Simulation summary

pseudobrookite-type O5Sc2Ti
functional: G₀W₀@r2SCAN
G0W0-corrected r2SCAN minimum direct band gap: 5.49 eV
minimum direct gap minus fundamental gap from G0W0 on top of r2SCAN: 0.08 eV

chalcopyrite zinc silicon diarsenide
functional: r²SCAN
electron effective mass m*: 0.36 m_e

TlSO3Cl (space group P-3m1)
functional: r²SCAN
magnetization M: 0.0 μB per atom

LiPCl6 (space group R-3)
functional: r²SCAN
magnetization M: 0.0 μB per atom

vanadium(II) oxide (space group Pmmn)
functional: r2SCAN+rVV10
electron effective mass m*: 0.98 m_e

Br5CCd2N (space group Cm)
functional: r2SCAN+rVV10
density ρ: 3.49 g cm⁻³
E_hull (compound itself excluded from the hull): 366 meV per atom
atomization energy per atom: 2.85 eV per atom

Lu7Te (space group Cmcm)
functional: r2SCAN+rVV10
ΔHf: -0.3 eV per atom

O12Tl6U (space group R-3)
functional: r²SCAN
density ρ: 10.18 g cm⁻³
E_hull (compound itself excluded from the hull): 4 meV per atom
atomization energy per atom: 4.03 eV per atom